Task: estimate the DFT-r2SCAN result for an O atom (bonded to 2 In and 1 Ga; 2.86 Å from the defect) at interstitial H (charge -1; as H on metal; nearest metals Ga at 1.7 Å, In at 1.9 Å, In at 2.4 Å, Ga at 2.9 Å and Ga at 3.4 Å) in amorphous ternary oxide containing indium and gallium in a mole ratio of 1 to 2 (remark: not checked against measurements; a learned potential made the glass; usually not the lowest form at this charge; without the cell's charged background, about 0.2 eV higher per unit of positive charge; with the core hole its sign may differ).
Answer: initial-state O 1s core-level binding energy shift relative to the O average in the defect-free film -0.41 eV and O 1s binding energy shift without final-state effects, relative to the same atom in the absence of the defect -0.27 eV

Q: What does DFT-r2SCAN give for substitutional Zn on the Al site complexed with Cu at an interstitial site in alpha-alumina (lowest-energy configuration for each charge state) (remark: the supercell may bias an open shell's anisotropy; not checked against measurements)?
A: The minimum eigenvalue of the elastic dipole tensor P(q = +1), electron chemical potential at the VBM (positive for a defect that expands the host) is 14.2 eV, the P2 (principal elastic dipole components ordered P1 ≤ P2 ≤ P3, positive = expansive), q = +1, EF = E_VBM is 18.6 eV and the largest principal value of the elastic dipole tensor in charge state +1 with the Fermi level at the VBM (positive for lattice expansion) is 38.5 eV.

Q: What does r2SCAN molecular dynamics give for the recoil ejection of O from the surface of initially bare cubic TaN(100), then modified (added O: 2.6 per nm²) (kick along the outward normal to the O atom, which has 1 O-Ta bond to the surface and is outermost, 0.77 nm² cell at 0 K, one trajectory after a recoil of 9.244 eV)?
A: The maximum restoring force on the O atom is 7.85 eV/Å, the outward z-displacement of O at max. force is 0.44 Å, the polar emission angle as the O comes clear of the surface is 2 degrees, the tangential kinetic energy of the oxygen atom as it breaks free of the surface is 0.00 eV, the substrate kinetic energy as the oxygen atom escapes from the surface is 0.09 eV and the maximum atomic displacement in the slab as the O atom clears the surface is 0.17 Å.

Task: estimate the r2SCAN ΔSCF on HSE06 geometries result for an O atom (bonded to 4 Al at 1.87 to 2.20 Å; 4.7 Å from the defect's centre; 4.0 Å into the amorphous Al2O3 from the interface at the C face (000-1) of 4H-SiC) at an O vacancy (charge +2; 1.8 Å into the amorphous Al2O3 from the interface at the C face (000-1) of 4H-SiC) in a stack of heterostructure of Al2O3 on 4H-SiC with (0001) substrate orientation (remark: atoms' shifts narrowly missed their lab check; one small model of the interface; includes a wider rearrangement of the stack; atoms move off their sites).
Answer: ΔBE(O 1s) vs. the interior mean of defect-free amorphous Al2O3 1.72 eV